orthorhombic Ag4Bi2O5 (Pnna) by HSE06 => calculated VBM–CBM gap 2.84 eV